Simulation summary

HSE03 gives Bi4Sb4S6TeSe5 (Pm) (remark: doubtful: it includes the strain energy of another functional's geometry) an energy of mixing from Bi2Sb2S3Se3 and Bi2Sb2S3Te3 in the Cm structure of 6.915 meV/atom.